{"formula": "KNaLi2Be4P4", "sg": "C2/m", "xc": "vdW-DF-cx", "remark": "doubtful: it includes the strain energy of another functional's geometry", "energy of mixing from NaLiBe2P2 and KLiBe2P2 in the P-3m1 structure [meV/atom]": 10.62}
{"formula": "PtTe", "sg": "R-3m", "case": "-2.4% uniaxial strain along [1-100]", "xc": "LDA", "density of states within about 0.2 eV of the Fermi level [states/eV per atom]": 0.471, "mean Fermi velocity [10⁵ m/s]": 7.847}
{"formula": "ordered In₀.₂Ga₀.₈Sb", "sg": "R3m", "xc": "PBEsol", "remark": "without LO-TO splitting", "highest zone-center phonon [cm-1]": 214}
{"formula": "Al₂AuZn₃", "sg": "R3̄m", "xc": "MACE-MPA-0 (machine-learned potential)", "remark": "without LO-TO splitting", "highest zone-center phonon [cm-1]": 293}